First-principles data

r²SCAN run on ScVFe4 in F-43m finished: mean net atomic charge of Sc from Bader analysis = 1.48 e, mean net atomic charge of V from Bader analysis = 0.72 e, mean net atomic charge of Fe from Bader analysis = -0.55 e
r²SCAN run on Ag2Ga6Al in R3, no. 146 finished: minimum Ag–Al interatomic distance = 2.61 Å, minimum Ag–Ga interatomic distance = 2.67 Å
HSE06 run on Ac2CoPuO8 in P-1, no. 2 finished: maximum absolute site-projected moment within Co spheres = 1.72 Bohr magnetons, maximum absolute site-projected moment within Pu spheres = 1.12 Bohr magnetons
r2SCAN + SOC run on Zn3In2O6 in P1, no. 1 finished: spin-orbit-induced spin splitting in the valence band = 0.00 meV, valence-band spin-splitting coefficient α = 0.05 eV Å, spin-orbit-induced spin splitting in the conduction band = 0.00 meV